Crystal, Symmetry, Case, Functional, Remark, Result
"Sc-substituted Pbca ZrO₂ (antipolar orthorhombic), Sc/(all cations) = 6.25%, compensating O vacancy site fraction = 1.56%", -, "-3% biaxial strain relative to the polar phase's (111) plane, lowest-energy orientation for this phase, one Zr₃₀Sc₂O₆₃ SQS cell", r2SCAN+rVV10, -, "volume per cation site 32.58 Å3; average in-plane stress (positive = tensile, negative = compressive) -12.1 GPa"
amorphous indium-gallium oxide (3:1 In:Ga), -, "O atom (bonded to 2 In and 1 Ga; 3.73 Å from the defect) at interstitial H (charge -1; as H on metal; nearest metals In at 1.8 Å, In at 1.9 Å, Ga at 2.8 Å, Ga at 3.0 Å and Ga at 3.7 Å)", HSE06 on r2SCAN geometries, such values missed their lab check; a learned potential made the glass; usually not the lowest form at this charge, ¹⁷O quadrupolar coupling constant C_Q 5.95 MHz
reaction Ru(C2H5)Cp(CO)* → RuCp(CO)* + C2H5* on Ru(10-15), -, -, rev-vdW-DF2, this method puts whole depositions too far uphill, "reaction energy relative to isolated adsorbed species, without coadsorbate interactions -0.70 eV"
cubic C, "Fd3̄m, No. 227", [111] tensile deformation with full transverse and shear relaxation, r2SCAN, -, bond length d of the most stretched C–C pair at a tensile strain of 12.5% 1.790 Å; bond length d of the most stretched C–C pair at a tensile strain of 13.8% 1.826 Å; bond length d of the most stretched C–C pair at a tensile strain of 15% 1.886 Å
transition state of the gas-phase ligand exchange Pt(MeCp)(CH3)3 + AlI3 → Pt(MeCp)(CH3)2I + Al(CH3)I2, -, on the singlet surface, ωB97X-D3(BJ), -, interatomic distance R(Al-C) of the incipient bond 1.97 Å; Mayer bond order (MBO) of the Al–C bond being formed 1.00
gas-phase dissociative ionization e⁻ + Htfac → tfac + H⁺ + 2 e⁻, -, "parent molecule: trifluoroacetylacetone (enol), tfac: the neutral radical of the trifluoroacetylacetonato ligand", r2SCAN-D4//ωB97X-D3(BJ), -, thermochemical reaction threshold ΔE(0 K) 17.58 eV
a-InGaZnO₄ (6.9 OH/nm²), -, "Si atom (in C6H18N3Si; bonded to 3 N, and to O of the surface) of reacted SiH(NMe2)3 (split into C6H18N3Si (on O) and H (on Ga)), areal coverage of 0.86 per square nanometer", r2SCAN on r2SCAN+rVV10 geometries, "one small patch, and a learned potential made the glass; the surface is metastable, as it has a lower form; other products may be lower", "net Bader charge of the silicon atom in the ground state 3.10 e; q_Bader(Si) with the core hole (hole charge included) 3.12 e; ΔN_Bader of the adsorbate (core-hole state minus ground state, overestimates charge transfer) 0.26"
amorphous InGaZnO_x (In/Ga/Zn molar ratio 1/3/6), -, "Zn atom (neighbours O at 1.88, 1.93 and 2.00 Å; nearest metal Zn at 2.63 Å; 1.56 Å from the defect) at an O vacancy holding one H (charge 0; as H on metal; the missing O was bonded to 1 Ga and 3 Zn; nearest metals Zn at 1.6 Å, Zn at 1.7 Å, Zn at 1.8 Å, Zn at 3.5 Å and Zn at 3.5 Å)", r2SCAN, not checked against measurements; a learned potential made the glass; the isotropic part lacks core polarization; this form is never the stable one in HSE06, zinc-67 isotropic hyperfine constant 52.4 MHz; smallest-magnitude principal component of the zinc-67 hyperfine interaction 39.4 MHz; ⁶⁷Zn hyperfine principal value (intermediate in magnitude) 48.9 MHz; ⁶⁷Zn hyperfine coupling Azz (largest-magnitude principal value) 68.9 MHz
"the aqueous conversion of [Cu(H3SiO4)2(H2O)4] (octahedral, doublet, ligand bound by 2 O, protonated at O ×6) to [Cu(H3SiO4)2(H2O)2] (square planar, doublet, ligand bound by 2 O, protonated at O ×6)", -, "balanced by liquid water; ligand, in any protonation state: silicate", r2SCAN-D4/SMD//B3LYP-D4 with no outer waters, not checked against measurements, change in standard Gibbs free energy at 25 °C -14.6 kJ mol⁻¹
orthorhombic Rh₂Si(101) slab, "Pnma, No. 62", "outer planes as cut: Si/Rh/Rh/Rh at depths of 0.0/0.2/0.5/0.7 Å, number 2 by rising energy of 2 such terminations, which differ deeper down, axes: 5.5 × 3.9 × 7.4 Å", r2SCAN+rVV10//rev-vdW-DF2, not checked against measurements, E_vac − EF 4.93 eV
hexagonal TaN, "P6̄2m, No. 189", H hopping between interstitial positions, r2SCAN, not checked against measurements, Em along [001] (no ZPE) 2.41 eV; migration energy Em along [001] including zero-point energy 2.38 eV
clean Si(001)-(2×1), -, "reaction BH3(g) → BH2* + H* (dissociative adsorption; BH2 goes to the Sb atom and H to the Si atom) at the two atoms of one dimer (bare Si and bare Sb), 2.36 nm² surface cell", transition-state theory on HSE06-D3(BJ)//r2SCAN+rVV10, r2SCAN+rVV10 missed its lab check on barriers; a higher saddle may lie on the way; the adsorbed state is at another site, "log₁₀ of the first-order rate constant for reaction from the adsorbed state, in s⁻¹, at 400 °C 1.7; log₁₀ of the first-order rate constant for reaction from the adsorbed state, in s⁻¹, at 600 °C 4.5; log₁₀ of the first-order rate constant for reaction from the adsorbed state, in s⁻¹, at 800 °C 6.2; log₁₀ of the first-order rate constant for reaction from the adsorbed state, in s⁻¹, at 1000 °C 7.4"
amorphous InGaZnO_x (In/Ga/Zn molar ratio 3/1/1), -, "In atom (bonded to 5 O; 3.53 Å from the defect) at interstitial H (charge +1; as a hydroxyl; nearest metals Ga at 2.5 Å, Zn at 2.6 Å, In at 2.7 Å, In at 2.9 Å and In at 3.1 Å)", HSE06 on r2SCAN geometries, "such values missed their lab check, which had only other elements; a learned potential made the glass", ¹¹⁵In quadrupole coupling C_Q (eQV_zz/h) -302 MHz
"bare TiN(100) vs. a-Al₂O₃, σ(OH) = 7.2 nm⁻²", -, "initial uptake of bis(cyclopentadienyl)dihydridomolybdenum after the inhibitor aniline (100 Pa; a full layer wherever it stays), P_prec = 10 Pa", transition-state theory on rev-vdW-DF2//r2SCAN+rVV10 (no better than guessing on published processes), "this method missed its lab check on sticking probabilities; first steps on ideal surfaces, not a film's selectivity; one patch of a glass that a learned potential made; the slab has a lower form; this approach missed its lab check on selectivity; uptake on TiN(100) is rough", "log₁₀(r(TiN(100))/r(Al₂O₃)), T = 150 °C -43.0; log₁₀(r(TiN(100))/r(Al₂O₃)), T = 250 °C -34.7; log₁₀(r(TiN(100))/r(Al₂O₃)), T = 350 °C -29.2"
zinc-blende InP, F-43m, Au on In's site, DD-RSH-CAM, this charge state isn't settled, "nearest-neighbour Au–P distance, charge state +1 2.41 Å; Au dopant offset from the lattice site at q = +1 0.08 Å"
fluorine incorporated in place of oxygen in an amorphous Ga-Zn-O network (Ga-to-Zn ratio of 2 to 1), -, "O site, originally CN = 3 with r(O–Ga) = 1.84, 1.86, 1.89 Å", HISS, a learned potential made the glass; not checked against measurements; one site in one model, "ΔE_rxn of O vacancy filling (½F₂ reference, charge 0 → +1, EF = EC, negative when favored) -3.95 eV; ΔE_rxn of O vacancy filling (½F₂ reference, charge +2 → +1, EF = EC, negative when favored) -5.80 eV"
gas-phase dissociative ionization e⁻ + Ir(NMe2)3 → Ir(NMe2)2 + NMe2⁺ + 2 e⁻, -, -, PBE0-D3(BJ)//ωB97X-D3(BJ), "not checked against measurements; a ground state's spin is unsure; the ion is taken intact, though it has a lower isomer", thermochemical reaction threshold ΔE(0 K) 11.63 eV
one Rh atom on free-standing monolayer 1T-SnS2 with one S vacancy in the upper face, -, at the transition state for passing through, r2SCAN+rVV10, -, "signed height from the midplane of the layer, positive above 0.61 Å; Bader effective charge of Rh, positive for electron loss -0.24 e; μ_Rh (Hirshfeld) 0.66 Bohr magnetons; total magnetic moment 1 Bohr magnetons; shortest Rh–Sn interatomic distance 2.48 Å; sheet deformation energy 0.87 eV"
amorphous InGaZnO_x (In/Ga/Zn molar ratio 3/1/2), -, "Zn atom (bonded to 4 O; 3.55 Å from the defect) at interstitial H (charge +1; as a hydroxyl; nearest metals In at 2.6 Å, In at 2.7 Å, In at 2.8 Å, Ga at 2.8 Å and In at 2.9 Å)", HSE06 on r2SCAN geometries, "such values missed their lab check; a learned potential made the glass; the sign means little, as η is near 1", electric quadrupole interaction constant C_Q(⁶⁷Zn) 22.9 MHz
a-SiO₂ (4.1 OH/nm²), -, "reaction O-[C4H12NSi]* + Hf(MeCp)2Me2 → O-Hf(MeCp)2Me* + [C4H12NSi]Me (Hf(MeCp)2Me2 = dimethylbis(methylcyclopentadienyl)hafnium) at a full inhibitor layer of bis(dimethylamino)dimethylsilane (bound by SiMe2(NMe2)2 + H* → SiC4H12N* + C2H7N; 2.1 per nm²), less one molecule per cell,, 10 Pa gas pressure, 1.45 nm² cell", transition-state theory on optB88-vdW//r2SCAN+rVV10, "not checked against measurements; a higher saddle may lie on the way; from a constrained structure, not a true saddle; one patch of a glass that a learned potential made; the reference layer relaxed to a lower form; the slab has a lower form; the true top may be higher; with estimated vibrations", "lg(k/s⁻¹) for the reaction starting from the adsorbed state, 250 °C -16.0"
"GB diffusion of Ta in fcc Cu, Σ9 (221)[11̄0] symmetric tilt boundary", -, -, PBEsol, the same calculation in r2SCAN missed its lab check, migration energy of the Ta–vacancy pair on Cu sites along [11̄0] 1.13 eV; migration energy of the Ta–vacancy pair on Cu sites along [114̄] 1.33 eV
porous organosilicate glass (SiCOH) with a CH3:Si ratio of 2:3 (Si₂₇C₁₈O₄₅H₅₄ model), -, "reaction Si-O + HBr → Si-Br + H-O of one molecule with one Si-O bond, attack at the Si of one SiO3C1 unit, 1.62 Å bond taken as typical, leaving O shared by 2 Si with a bridging angle of 141°", r2SCAN+rVV10, not checked against measurements; the glass is a bond-switching model, initial-state energy (molecule next to the bond) referenced to the free gas and the bare glass -0.34 eV
monoclinic HfO₂, -, "substitutional S impurity at the O site (S_O), charge +1, spin 1/2, on the O site with 3 Hf at a mean 2.08 Å, about C1 symmetry, nucleus: O with 4 Hf at 2.16 to 2.28 Å, 2.82 Å from the atom with the most spin", r2SCAN on HSE06 geometries, this charge is never the stable one, CQ(¹⁷O) -0.61 MHz; N↑ − N↓ in the atom's Voronoi cell 0.055 electrons
trigonal Al₂SrGe₂, "P3̄m1, No. 164", r²SCAN geometry, r2SCAN+SOC + Boltzmann transport with a constant mean free path, "not checked against measurements; its Fermi surface is small, so slight doping could change this greatly; it has a gap, or nearly one, in some functional, so may be no metal", "orbital MR (B ⊥ I, Bλ = 100 T nm, three-axis average) 4.3 %; orbital MR (B ⊥ I, Bλ = 1000 T nm, three-axis average) 190 %; longitudinal orbital MR (three-axis average, field × mean free path = 100 T nm) 1.2 %; longitudinal orbital MR (three-axis average, field × mean free path = 1000 T nm) 17 %"
reaction C2H4* → 2 CH2* on Mo/Si-terminated tetragonal MoSi2(110), -, -, rev-vdW-DF2, this method missed its lab check, Ea from the adsorbed reactant 1.49 eV; transition-state energy referenced to the vapour-phase reactant 0.24 eV
tailed-C7 adsorbed on Mo(321), -, tailed-C7: a ring of six bare carbon atoms with a seventh on it, rev-vdW-DF2, -, net adsorbate charge (Bader partitioning of the electron density) -3.44 e; ΔΦ (after minus before adsorption) at one adsorbate per 1.11 nm² 0.16 eV; upper end of the adsorbate's harmonic vibrational spectrum 1102 cm-1
Al₂O₃ film on the As-terminated GaAs(001) substrate, -, As atom (bonded to 2 Al at 2.42 to 2.47 Å and 2 Ga at 2.55 to 2.56 Å; 0.7 Å into the GaAs from the interface) in a stack, r2SCAN ΔSCF on HSE06 geometries, atoms' shifts narrowly missed their lab check; one small model of the interface, As 3d binding energy shift relative to the average inside the GaAs layer 0.29 eV
gas-phase reaction Ru(PF3)5 → Ru(PF3)4 + PF3, -, -, ωB97M(2)//PBE0-D3(BJ), this method missed its lab check, bond dissociation enthalpy (BDE) at 298 K 190.5 kJ mol⁻¹
Si4O5N2 on Si(001), -, Si atom (bonded to 1 O at 1.65 Å and 3 Si at 2.35 to 2.37 Å; 4.1 Å from the defect's centre; 2.3 Å into the Si from the interface) at interstitial H (charge -1; 0.7 Å into the Si from the interface) in a stack, PBEsol ΔSCF on HSE06 geometries, atoms' shifts narrowly missed their lab check; one small model of the interface; the frozen core made Si's shifts 12% too large in test molecules, "EB(Si 2p, with defect) − EB(Si 2p, same atom without defect) -0.23 eV; contribution of initial-state effects to the silicon 2p XPS shift compared with the same atom without the defect -0.24 eV; Si 2p ΔBE, final-state part (with defect minus without, same atom) 0.01 eV"
CH₃C(CH₂)NH₂ on the Al-terminated (001) surface of θ-phase CuAl₂, -, -, rev-vdW-DF2, this method missed its lab check on binding energies, "harmonic ΔG_ads at 200 °C, 10 Pa -0.37 eV; harmonic ΔG_ads at 300 °C, 10 Pa -0.08 eV; harmonic ΔG_ads at 400 °C, 10 Pa 0.22 eV"
"SiH(NMe2)3 adsorbed on fluorinated monoclinic ZrO2(-111), with 18.0 F per nm²", -, "adsorbed as the whole molecule, 0.75 per square nanometre", HSE06-D3//r2SCAN+rVV10, "not checked against measurements; the surface is metastable, as it has a lower form", E_ads (negative for stable adsorption) -1.03 eV
HF attack on a Si(OH)₃-OSiH₃ cluster representing SiO₂ with Si–O bond rupture in aqueous medium, -, "1 further explicit water, etchant at 1 mol/L, associative path", PBE0-D3(BJ)/SMD//B3LYP-D4, this method missed its lab check; the change with temperature is unreliable, "log10 k (Eyring, per bond, k in s⁻¹, 80 °C, 1 M etchant) 0.2"